{"formula": "anti-rutile Ti₂N", "case": "uniaxially strained by -0.75% along [110]", "xc": "SCAN", "density of states within about 0.2 eV of the Fermi level [states/eV per atom]": 0.460}
{"formula": "CrC", "sg": "Fm-3m", "case": "+0.8% biaxial strain in the (110) plane", "xc": "DFT (LDA)", "density of states within about 0.2 eV of the Fermi level [states/eV per atom]": 1.050, "mean Fermi velocity [10⁵ m/s]": 3.175, "largest spin moment on one atom [μB]": 0.000}
{"formula": "TaO", "sg": "Fm-3m", "xc": "DFT (r2SCAN)", "density of states within about 0.2 eV of the Fermi level [states/eV per atom]": 0.606, "mean Fermi velocity [10⁵ m/s]": 8.321}
{"formula": "MoPdGa", "sg": "P6̄m2", "xc": "DFT-PBEsol", "density of states within about 0.2 eV of the Fermi level [states/eV per atom]": 1.273, "mean Fermi velocity [10⁵ m/s]": 2.430, "Drude plasma energy (mean over directions) [eV]": 4.672, "Drude plasma energy (in the basal plane) [eV]": 4.497, "Drude plasma energy (along c) [eV]": 5.003, "resistivity times mean free path, ρλ (mean over directions) [10⁻¹⁶ Ω m²]": 7.852}
{"formula": "Sc₃Sb₂Se", "sg": "P3̄m1", "case": "constrained to the Y₃Sb₂Se lattice", "xc": "SCAN", "density of states within about 0.2 eV of the Fermi level [states/eV per atom]": 0.478}
{"formula": "RhPt3Zn4", "sg": "P4/mmm", "case": "+4.5% shear strain between [100] and [001]", "xc": "DFT (r2SCAN)", "density of states within about 0.2 eV of the Fermi level [states/eV per atom]": 0.196, "energy relative to the unstrained cell [meV/atom]": 9.189, "shear stress [GPa]": 4.714}
{"formula": "Hf₆NiGe₂", "sg": "P6̄2m", "xc": "DFT-PBEsol", "density of states within about 0.2 eV of the Fermi level [states/eV per atom]": 0.891, "shear modulus (Hill average) [GPa]": 67.98, "Young's modulus (Hill average) [GPa]": 175.5, "elastic constant C11 [GPa]": 231.3, "elastic constant C12 [GPa]": 77.18, "elastic constant C13 [GPa]": 118.1}
{"formula": "TiSn₂Se₆", "sg": "C2/m", "case": "constrained to the ZrSn₂Se₆ lattice", "xc": "optB88-vdW", "density of states within about 0.2 eV of the Fermi level [states/eV per atom]": 0.326}